ωB97X-D3(BJ) predicts that the reactant complex of the gas-phase ligand exchange In(CH3)3 + Al(CH3)2Cl → In(CH3)2Cl + Al(CH3)3 (singlet) has a ΔS with respect to the free reactants at 298 K and 1 bar of -204.7 J/(mol K), an internuclear distance R(In–Al) of the additional bond between the two reactant fragments of 2.72 angstrom, a Mayer bond order of the additional In–Al bond between the two reactants of 0.18, an internuclear distance R(In–C) of the additional bond between the two reactant fragments of 2.41 angstrom, a Mayer bond order of the additional In–C bond between the two reactants of 0.42 and a Hirshfeld charge of the first reactant fragment of 0.16 e.
ωB97X-D3(BJ) gives the pre-reactive complex in the gas-phase reaction of MoOCl4 with B(OH)(OSiH3)2 to form MoO(OB(OSiH3)2)Cl3 and HCl (singlet; second reactant: a molecular model of boron's hydroxyl; surface modeled: silica) a ΔS with respect to the free reactants at 298 K and 1 bar of -167.9 J/(mol K) and a Hirshfeld charge of the first reactant fragment of -0.04 e.